| Formula | Space group | System | Functional | Remark | Result |
|---|---|---|---|---|---|
| Ni₂SiAs | Pmn2₁ | - | DFT (r2SCAN) | doubtful: it relaxed to a cell whose proportions differ from the given one's by over 8% | average volume per atom 13.1 Å³/atom |
| AlInO₃ | R3c | at 5 GPa | DFT (PBE) | - | volume change -2.875 % |
| Sn3GeO8 | Pmm2 | - | SevenNet-0 (machine-learned potential) | - | E − E(Immm ordering) 5.234 meV/atom |
| Nb₆GaPb | Pm-3 | - | DFT (PBE) | - | ΔEf -0.03 eV per atom |